Calculated properties

* α-quartz SiO2 in P3_221, Au substituting for Si, defect charge of -3: r2SCAN meta-GGA (remark: such values missed their lab check) initial-state O 1s binding-energy shift from the perfect crystal (one atom 2.0 Å from the defect's centre, the lower in value of 2 sorts there) -4.17 eV, initial-state O 1s binding-energy shift from the perfect crystal (one atom 2.0 Å from the defect's centre, the higher in value of 2 sorts there) -3.99 eV, initial-state O 1s binding-energy shift from the perfect crystal (one atom 2.5 Å from the defect's centre) -5.27 eV, initial-state O 1s binding-energy shift from the perfect crystal (one atom 2.6 Å from the defect's centre) -5.64 eV, initial-state O 1s binding-energy shift from the perfect crystal (one atom 3.0 Å from the defect's centre) -2.65 eV, initial-state O 1s binding-energy shift from the perfect crystal (one atom 3.1 Å from the defect's centre) -2.14 eV
* monoclinic HfO2 in P2_1/c, Au substituting for Hf, defect charge of -3: r2SCAN meta-GGA (remark: such values missed their lab check) initial-state O 1s binding-energy shift from the perfect crystal (one atom 2.0 Å from the defect's centre) -0.30 eV, initial-state O 1s binding-energy shift from the perfect crystal (one atom 2.2 Å from the defect's centre) -0.39 eV, initial-state O 1s binding-energy shift from the perfect crystal (one atom 2.4 Å from the defect's centre) -1.12 eV, initial-state O 1s binding-energy shift from the perfect crystal (one atom 2.5 Å from the defect's centre) -1.20 eV, initial-state O 1s binding-energy shift from the perfect crystal (mean over 2 atoms 2.8 Å from the defect's centre) -1.19 eV, initial-state O 1s binding-energy shift from the perfect crystal (one atom 2.9 Å from the defect's centre) -1.32 eV